Computed values

Calculations on CdSnP2 in P-4m2 with mTASK yield a mean electron mass of 0.10 m_e. As measured, CdSnP2 (I-42d) has an electron mass of 0.035 m_e (density-of-states).
Calculations on CsPbBr3 in P4/mbm (-3% uniaxial strain parallel to [001]) with r²SCAN+D3(BJ) (remark: doubtful: the result may have an error that comes from the set-up or the analysis) yield a mean electron mass of 0.26 m_e.
With DFT (PBEsol), we obtain for CdBi2O4 in C2/m (remark: doubtful) a mean electron mass of 0.74 m_e.
With r2SCAN meta-GGA, we obtain for Y4OTe5 in C2/m (remark: doubtful: it relaxed to a cell whose proportions differ from the given one's by over 8%) a mean electron mass of 0.57 m_e.
Calculations on BaRhO6I in P312 with DFT (PBEsol) (remark: doubtful: two programs disagree under PBEsol) yield a mean electron mass of 1.50 m_e.
With rSCAN, we obtain for SrNb2Se6 in P-31m (remark: doubtful) a mean electron mass of 1.10 m_e.
Calculations on C2H6Zn in P2_1/c with r²SCAN+D4 yield a mean electron mass of 1.09 m_e.
With TASK, we obtain for C18H4I4N4S4 in P-1 (at 2 GPa) (remark: doubtful) a mean electron mass of 1.88 m_e.